| compound | case | theory | remark | result |
|---|---|---|---|---|
| non-crystalline In–Ga–Zn oxide with [In]:[Ga]:[Zn] = 3:2:1 | Ga atom (bonded to 4 O; 2.79 Å from the defect) at interstitial H (charge +1; as a hydroxyl; nearest metals Ga at 2.4 Å, Zn at 2.5 Å, Ga at 2.8 Å, Zn at 2.9 Å and Ga at 3.1 Å) | r²SCAN | not checked against measurements; a learned potential made the glass; without the cell's charged background, about 0.2 eV higher per unit of positive charge; with the core hole its sign may differ | initial-state Ga 1s binding-energy shift (relative to its element's mean in the defect-free film) 0.35 eV; initial-state Ga 1s binding-energy shift (relative to the same atom without the defect) -0.10 eV |
| clean Cu(111) | surface Cu atom (bonded to 9 Cu, and to B of the adsorbate; level with the adsorbate-free surface's top heavy atom; one of 2 alike) beside the adsorbed product of the step BCl3 → BCl2* + Cl*, θ = 1.14 nm⁻² | r²SCAN ΔSCF on r²SCAN+rVV10 geometries | its lab check passed, but had no case like this; the product may have lower forms | core-level Cu 2p3/2 binding energy (from the Fermi level, calibrated to one measured line) 932.96 eV; core-level Cu 2p3/2 binding-energy shift (relative to the substrate's own line) 0.16 eV; initial-state part of the Cu 2p3/2 shift (relative to the substrate's own line) 0.19 eV; final-state (screening) part of the Cu 2p3/2 shift (relative to the substrate's own line) -0.03 eV |